{"compound": "B20 AlPt (001)", "system": "9.7 Å thick film", "method": "DFT (PBEsol)", "density of states within about 0.2 eV of the Fermi level [states/eV per atom]": 0.295}
{"compound": "TaN", "system": "film with its surfaces parallel to the (11-20) planes, ca. 7 Å thick, outermost tantalum exchanged for vanadium", "method": "DFT-LDA", "remark": "doubtful", "density of states within about 0.2 eV of the Fermi level [states/eV per atom]": 0.761, "largest spin moment on one atom [μB]": 0.006, "spin polarisation near the Fermi level [%]": 7.50}
{"compound": "SnGe", "space_group": "Fmmm", "system": "(100) surface, 8.2 Å film", "method": "DFT (PBE)", "remark": "doubtful", "density of states within about 0.2 eV of the Fermi level [states/eV per atom]": 0.461}
{"compound": "alpha-Ti", "space_group": "P63/mmc", "system": "(11-20) surface, 7.2 Å film", "method": "DFT-LDA", "remark": "doubtful", "density of states within about 0.2 eV of the Fermi level [states/eV per atom]": 1.126}
{"compound": "ZrHfN2", "space_group": "P4/mmm", "system": "(110) surface, 9.1 Å film", "method": "DFT-LDA", "density of states within about 0.2 eV of the Fermi level [states/eV per atom]": 0.364}
{"compound": "V₂FePd (110)", "space_group": "P4/mmm", "system": "3.8 Å thick film", "method": "DFT (PBE)", "remark": "doubtful", "density of states within about 0.2 eV of the Fermi level [states/eV per atom]": 1.278}
{"compound": "TaMoC₂ (11-20)", "space_group": "P-6m2", "system": "4.4 Å thick film", "method": "DFT (PBEsol)", "remark": "doubtful", "density of states within about 0.2 eV of the Fermi level [states/eV per atom]": 0.698}
{"compound": "MoFe₂B₄", "space_group": "Immm", "method": "WC", "density of states within about 0.2 eV of the Fermi level [states/eV per atom]": 0.517, "spin polarisation near the Fermi level [%]": -64.79, "largest spin moment on one atom [μB]": 0.777}
{"compound": "hexagonal Ni₃Sn (0001)", "system": "10.5 Å thick film", "method": "RPBE", "remark": "doubtful", "density of states within about 0.2 eV of the Fermi level [states/eV per atom]": 0.834}
{"compound": "CoAl₆ (001)", "space_group": "C2/m", "system": "19.0 Å thick film", "method": "r2SCAN meta-GGA", "density of states within about 0.2 eV of the Fermi level [states/eV per atom]": 0.452}
{"compound": "TiNiSi₂ (100)", "space_group": "Pmn2₁", "system": "5.7 Å thick film", "method": "r2SCAN+rVV10", "density of states within about 0.2 eV of the Fermi level [states/eV per atom]": 0.682}
{"compound": "Sr₂CoH₆ (111)", "space_group": "Fm-3m", "system": "12.9 Å thick film", "method": "DFT-LDA", "density of states within about 0.2 eV of the Fermi level [states/eV per atom]": 0.178}
{"compound": "NiAuSn₈ (010)", "space_group": "C222", "system": "5.8 Å thick film", "method": "r2SCAN meta-GGA", "remark": "doubtful", "density of states within about 0.2 eV of the Fermi level [states/eV per atom]": 0.163}
{"compound": "NiSi (010)", "space_group": "Pmmn", "system": "14.7 Å thick film", "method": "DFT (PBE)", "density of states within about 0.2 eV of the Fermi level [states/eV per atom]": 0.329}
{"compound": "alpha-ThSi2-type SrSi₂ (110)", "system": "4.7 Å thick film", "method": "PBE+D3", "density of states within about 0.2 eV of the Fermi level [states/eV per atom]": 0.354}
{"compound": "Mn₂P₂As₃Cl₃", "space_group": "P31m", "method": "DFT (PBE)", "density of states within about 0.2 eV of the Fermi level [states/eV per atom]": 0.158, "spin polarisation near the Fermi level [%]": -7.32, "largest spin moment on one atom [μB]": 3.945}